Computed values

Formula  System  Functional  Result
gaseous ScCl2(NEtMe)⁻  doublet, anion of: dichloro(ethylmethylamido)scandium  ωB97X-D3(BJ)  Hirshfeld charge on the Sc atom 0.21 e; Hirshfeld charge on each Cl atom -0.40 e; Hirshfeld charge on the ethylmethylamido ligand -0.40 e; Hirshfeld spin population on the Sc atom 0.92; Hirshfeld spin population on each Cl atom 0.02; Hirshfeld spin population on the ethylmethylamido ligand 0.04
gaseous ScH(NHMe)2⁻  doublet, anion of: hydridobis(methylamido)scandium  ωB97X-D3(BJ)  Hirshfeld charge on the Sc atom 0.00 e; Hirshfeld charge on the lone H on the central Sc -0.29 e; Hirshfeld charge on each methylamido ligand -0.36 e; Hirshfeld spin population on the Sc atom 0.93; Hirshfeld spin population on the lone H on the central Sc 0.01; Hirshfeld spin population on each methylamido ligand 0.04
gaseous ScCl3(OMe2)  name: trichloro(dimethyl ether)scandium  ωB97X-D3(BJ)  Hirshfeld charge on the Sc atom 0.48 e; Hirshfeld charge on each Cl atom -0.27 e; Hirshfeld charge on the dimethyl ether ligand 0.32 e
gaseous ScCl2⁺  singlet, cation of: scandium dichloride  ωB97X-D3(BJ)  Hirshfeld charge on the Sc atom 1.15 e; Hirshfeld charge on each Cl atom -0.07 e